When Re_{Si} in c-Si (charge 0, spin 1/2, about D2d symmetry, nucleus: Si with 3 Si at 2.36 to 2.37 Å and 1 Re at 2.37 Å, 2.37 Å from the atom with the most spin, mean of 4 alike) is calculated with DD-PBE0 on HSE06 geometries (remark: a mean over unlike nuclei or directions; the isotropic part lacks core polarization), the ²⁹Si isotropic hf coupling (Axx + Ayy + Azz)/3 is 28.8 MHz and the anisotropic part b of the silicon-29 hyperfine interaction (where A∥ = a + 2b) is 0.76 MHz.
We ran DFT-HSE06 on the H_{i}–H_{i} complex in 4H-SiC (4H polytype, charge -1, spin 1/2, about C1 symmetry, nucleus: Si with 1 H at 1.81 Å and 4 C at 1.89 to 1.94 Å, 3.88 Å from the atom with the most spin) (remark: this charge is never the stable one; the isotropic part lacks core polarization) and found that its ²⁹Si isotropic hf coupling (Axx + Ayy + Azz)/3 is -63.8 MHz and its anisotropic part b of the silicon-29 hyperfine interaction (where A∥ = a + 2b) is -4.53 MHz.